Simulation summary

CrIn2YS6 (space group #146) | r²SCAN shifted to the HSE06 gap | calculated excess of the optical onset over the energy gap: 0.04 eV | threshold energy for direct absorption of 10 per micrometer: 2.77 eV | absorption coefficient at 589 nm from direct transitions: 0.00 per μm | ideal solar cell efficiency for a 0.5 μm thick absorber with direct absorption only: 9.4 %
Ag2CmO4 (space group #15) | r²SCAN shifted to the HSE06 gap | calculated excess of the optical onset over the energy gap: 0.39 eV | threshold energy for direct absorption of 10 per micrometer: 1.86 eV | absorption coefficient at 589 nm from direct transitions: 17 per μm | ideal solar cell efficiency for a 0.5 μm thick absorber with direct absorption only: 22.7 %
Ba3Bi2 (space group P-3m1) | r²SCAN+rVV10 shifted to the HSE06 gap | calculated excess of the optical onset over the energy gap: 0.30 eV | threshold energy for direct absorption of 10 per micrometer: 1.35 eV | absorption coefficient at 589 nm from direct transitions: 23 per μm | ideal solar cell efficiency for a 0.5 μm thick absorber with direct absorption only: 14.9 %
NiFeP2O8 (space group #146) | r²SCAN+U shifted to the HSE06 gap | calculated excess of the optical onset over the energy gap: 0.02 eV | threshold energy for direct absorption of 10 per micrometer: 1.79 eV | absorption coefficient at 589 nm from direct transitions: 15 per μm | ideal solar cell efficiency for a 0.5 μm thick absorber with direct absorption only: 29.1 %
AlFe2O4 (space group #91) | r²SCAN+U shifted to the HSE06 gap | calculated excess of the optical onset over the energy gap: 1.79 eV | threshold energy for direct absorption of 10 per micrometer: 3.44 eV | absorption coefficient at 589 nm from direct transitions: 0.00 per μm | ideal solar cell efficiency for a 0.5 μm thick absorber with direct absorption only: 1.3 %
CmAt2 (space group #160) | r²SCAN+rVV10 shifted to the HSE06 gap | calculated excess of the optical onset over the energy gap: 0.88 eV | threshold energy for direct absorption of 10 per micrometer: 1.75 eV | absorption coefficient at 589 nm from direct transitions: 13 per μm | ideal solar cell efficiency for a 0.5 μm thick absorber with direct absorption only: 9.9 %
SiSe2 (space group #140) | r²SCAN+rVV10 shifted to the HSE06 gap | calculated excess of the optical onset over the energy gap: 1.21 eV | threshold energy for direct absorption of 10 per micrometer: 4.03 eV | absorption coefficient at 589 nm from direct transitions: 0.00 per μm | ideal solar cell efficiency for a 0.5 μm thick absorber with direct absorption only: 0.7 %
CeBaLiS3 (space group #63) | r²SCAN+rVV10 shifted to the HSE06 gap | calculated excess of the optical onset over the energy gap: 0.60 eV | threshold energy for direct absorption of 10 per micrometer: 5.28 eV | absorption coefficient at 589 nm from direct transitions: 0.00 per μm | ideal solar cell efficiency for a 0.5 μm thick absorber with direct absorption only: 5.0 %
Cs2VBr4F2 (space group C2/m) | r²SCAN+U+rVV10 shifted to the HSE06 gap | calculated excess of the optical onset over the energy gap: 0.06 eV | threshold energy for direct absorption of 10 per micrometer: 4.20 eV | absorption coefficient at 589 nm from direct transitions: 0.00 per μm | ideal solar cell efficiency for a 0.5 μm thick absorber with direct absorption only: 12.6 %
BaLiSbSe3 (space group #55) | r²SCAN+rVV10 shifted to the HSE06 gap | calculated excess of the optical onset over the energy gap: 0.32 eV | threshold energy for direct absorption of 10 per micrometer: 2.87 eV | absorption coefficient at 589 nm from direct transitions: 0.00 per μm | ideal solar cell efficiency for a 0.5 μm thick absorber with direct absorption only: 11.0 %
PuAgF6 (space group #163) | r²SCAN shifted to the HSE06 gap | calculated excess of the optical onset over the energy gap: 0.49 eV | threshold energy for direct absorption of 10 per micrometer: 2.21 eV | absorption coefficient at 589 nm from direct transitions: 0.0090 per μm | ideal solar cell efficiency for a 0.5 μm thick absorber with direct absorption only: 16.0 %
Mn5LaSr4O13 (space group #6) | r²SCAN+U shifted to the HSE06 gap | calculated excess of the optical onset over the energy gap: 0.17 eV | threshold energy for direct absorption of 10 per micrometer: 3.13 eV | absorption coefficient at 589 nm from direct transitions: 0.00 per μm | ideal solar cell efficiency for a 0.5 μm thick absorber with direct absorption only: 6.8 %